{"formula": "Ti₂Y₂Ge₂C", "sg": "I4/mmm, tetragonal", "xc": "r²SCAN", "logarithmic derivative of the magnetic moment with respect to volume": 0.78, "hydrostatic bulk modulus [GPa]": 107}
{"formula": "RuAg₃O₃F₃", "sg": "R3, rhombohedral", "xc": "r²SCAN", "logarithmic derivative of the magnetic moment with respect to volume": -0.02, "hydrostatic bulk modulus [GPa]": 70.3}
{"formula": "BiScCa", "sg": "I4/mmm, tetragonal", "xc": "r2SCAN+rVV10", "logarithmic derivative of the magnetic moment with respect to volume": 0.23, "hydrostatic bulk modulus [GPa]": 48.8}
{"formula": "BaCrN3", "sg": "Cmcm", "xc": "r²SCAN", "logarithmic derivative of the magnetic moment with respect to volume": 1.76, "hydrostatic bulk modulus [GPa]": 91.9}
{"formula": "Mn3Fe2RhAs3", "sg": "Amm2", "xc": "r²SCAN", "logarithmic derivative of the magnetic moment with respect to volume": 0.75, "hydrostatic bulk modulus [GPa]": 134}
{"formula": "Eu2Co12P7", "sg": "P-6", "xc": "r²SCAN", "logarithmic derivative of the magnetic moment with respect to volume": 0.46, "hydrostatic bulk modulus [GPa]": 182}
{"formula": "TaAl₂Sr₃O₉", "sg": "P3̄m1, trigonal", "xc": "r²SCAN", "logarithmic derivative of the magnetic moment with respect to volume": 0.29, "hydrostatic bulk modulus [GPa]": 179}
{"formula": "ZnMoV₂", "sg": "P4/mmm, tetragonal", "xc": "r²SCAN", "logarithmic derivative of the magnetic moment with respect to volume": 5.04, "hydrostatic bulk modulus [GPa]": 156}